DFT results

Compound, Case, Theory, Remark, ¹⁷O C_Q [MHz]
low-density amorphous InGaZnO4 (5.24 g/cm³), "O atom (bonded to 1 In and 2 Ga; 3.72 Å from the defect) at interstitial H (charge -1; as a hydroxyl; nearest metals Zn at 2.5 Å, In at 2.5 Å, In at 2.6 Å, Zn at 2.6 Å and In at 3.6 Å)", LAK on r²SCAN geometries, "such values missed their lab check; a learned potential made the glass; metals trap two of the electrons, and in HSE06 such forms are almost never as stable as charge +1; includes a lasting rearrangement of the glass", -5.04